Computed values

Compound, Case, Functional, Remark, Activation energy from the adsorbed reactant [eV], "Ea,app (from the gas-phase reactant) [eV]"
reaction AlH2(iPr-amd)* → AlH(iPr-amd)* + H* on Al-terminated θ-CuAl2(001), "iPr-amd: N,N'-diisopropylacetamidinate", r2SCAN+rVV10//rev-vdW-DF2, the same calculation in rev-vdW-DF2 missed its lab check, 0.83, -1.38